Crystal	Symmetry	System	Functional	Pair separation r(Mn–Ti) for the most stable structure identified [angstrom]
Al	Fm-3m	Mn-Ti pair (Mn on Al's site and Ti on Al's site), 108-site supercell	r2SCAN	3.92